ZrCu3 (P63/mmc), (0001)-oriented surface, 8.4 Å film by MEAM (force field) -> E_surf 1.41 J m-2
Gd2AgZn (P4/mmm), (110)-oriented surface, 5.1 Å film by DFT (PBEsol) -> WF 3.16 eV